| Crystal | System | Functional | Remark | Average length of the bonds undergoing the stretching vibration [Å] |
|---|---|---|---|---|
| α-cristobalite SiO2(101) with 4.9 single silanols per nm² | band of the symmetric Hf-O stretch of OH bonded to two Hf (mixed with the Hf-O stretch of O bonded to two Hf; one mode per cell) at the reacting site after the step Hf-O-H* + Hf(NMe2)4 → Hf-O-Hf(NMe2)3* + HNMe2 (earlier: HfCl4 binds at O-H and loses Cl as HCl, then H2O replaces the grafted group's Cl with OH, releasing HCl (three times)), 1.6 nm² cell | rev-vdW-DF2 | the product may have lower forms | 2.072 |